Calculated properties

| formula | space group | system | theory | result | expt. |
|---|---|---|---|---|---|
| Y2Pd6B | R-3m | - | DFT-r2SCAN | density 9.43 g/cm³; cohesive energy 5.18 eV/atom; states at Fermi level 0.333 per eV per atom | - |
| Al₂Cd₃Si₃P₈ | Pc, monoclinic | - | r2SCAN+rVV10 | density 3.59 g/cm³; energy above competing phases 10 meV/atom; cohesive energy 3.78 eV/atom | - |
| Th₂NS | R-3m, rhombohedral | - | DFT-r2SCAN | density 10.46 g/cm³; energy above competing phases 61 meV/atom; cohesive energy 6.78 eV/atom; states at Fermi level 0.54 per eV per atom | - |
| Sc24PoTe12S23 | Pmm2 | - | HSEsol | density 4.00 g/cm³; energy above competing phases 37 meV/atom | - |
| Ba6Ti3Te2O18 | Cm | - | DFT-r2SCAN | density 6.29 g/cm³; energy above competing phases 10 meV/atom; cohesive energy 5.62 eV/atom | - |
| Zr7N8 | P-1 | - | DFT-r2SCAN | density 6.57 g/cm³; energy above competing phases 3 meV/atom; cohesive energy 7.09 eV/atom; states at Fermi level 0.23 per eV per atom | - |
| BiY₂O | P4/nmm, tetragonal | - | DFT-r2SCAN | density 7.48 g/cm³; energy above competing phases 52 meV/atom; cohesive energy 5.47 eV/atom; states at Fermi level 0.41 per eV per atom | - |
| CrMnBaCsN₄ | Pbcm, orthorhombic | - | DFT-r2SCAN | density 5.12 g/cm³; energy above competing phases 2 meV/atom; cohesive energy 4.28 eV/atom; states at Fermi level 0.15 per eV per atom | - |
| Ca₅Te₃ | I4/mmm, tetragonal | - | r2SCAN+rVV10 | density 3.35 g/cm³; energy above competing phases 93 meV/atom; cohesive energy 3.68 eV/atom; states at Fermi level 0.28 per eV per atom | - |
| Al₃Na₄Ge₃HO₁₂ | P-43n, cubic | - | DFT-r2SCAN | density 2.76 g/cm³; energy above competing phases 43 meV/atom; cohesive energy 5.00 eV/atom | - |
| Ni3Co2O6 | C2/m | - | r2SCAN+U | density 6.33 g/cm³; energy above competing phases 114 meV/atom | - |
| TiGe | Fm-3m | - | DFT-r2SCAN | density 5.78 g/cm³; energy above competing phases 122 meV/atom; cohesive energy 4.82 eV/atom; states at Fermi level 0.23 per eV per atom | TiGe (orthorhombic, Pmm2): density = 5.86 g/cm³ |
| Al23VTe13S23 | P1 | - | DFT-r2SCAN | density 3.23 g/cm³; energy above competing phases 24 meV/atom; cohesive energy 4.07 eV/atom | - |
| β-selenium dioxide | Pmc2₁, orthorhombic | - | r2SCAN+rVV10 | density 4.41 g/cm³; energy above competing phases -194 meV/atom; cohesive energy 3.55 eV/atom | SeO2 (downeyite, P42/mbc): density = 4.161 g/cm³ (X-ray) |
| Zn8Ge3SiO16 | P-4 | - | DFT-r2SCAN | density 5.13 g/cm³; energy above competing phases 18 meV/atom; cohesive energy 4.49 eV/atom | - |
| GaNi₂Si₃H | Aem2, orthorhombic | spin polarization neglected | DFT-r2SCAN | density 5.42 g/cm³; cohesive energy 4.20 eV/atom; states at Fermi level 0.224 per eV per atom | - |
| Bi₃AcK₃CsS₈ | R-3m, rhombohedral | - | r2SCAN+rVV10 | density 4.85 g/cm³; energy above competing phases 38 meV/atom; cohesive energy 3.70 eV/atom | - |
| CoTc₂V₂Si | P-3m1, trigonal | - | DFT-r2SCAN | density 8.36 g/cm³; energy above competing phases 23 meV/atom; cohesive energy 5.69 eV/atom; states at Fermi level 0.32 per eV per atom | - |
| K2Si2O5 | I4/m | - | DFT-r2SCAN | density 2.36 g/cm³; energy above competing phases 29 meV/atom; cohesive energy 5.51 eV/atom | K2Si2O5 (orthorhombic): density = 2.46 g/cm³ |
| ZnPd₅I | P4/mmm, tetragonal | - | DFT-PBEsol | density 10.27 g/cm³; energy above competing phases 96 meV/atom; states at Fermi level 0.70 per eV per atom | - |
| RhPtNaO₄ | Pnma, orthorhombic | - | DFT-r2SCAN | density 8.51 g/cm³; cohesive energy 4.42 eV/atom | - |
| Al₅Ga₃O₁₂ | C2/m, monoclinic | - | DFT-HSE06 | density 4.64 g/cm³; energy above competing phases 15 meV/atom | - |
| Zn₄Mg₁₆Nd₃Ca₃Li₃ | R3m, rhombohedral | - | DFT-r2SCAN | density 2.97 g/cm³; energy above competing phases 55 meV/atom; states at Fermi level 0.53 per eV per atom | - |
| tin disulfide | R-3m, rhombohedral | - | r2SCAN+rVV10 | density 4.34 g/cm³; cohesive energy 3.73 eV/atom | SnS2 (P-3m1): cohesive energy = 3.49 eV per atom (heats of formation); SnS2 (hexagonal, P-3m1): density = 4.5 g/cm³ |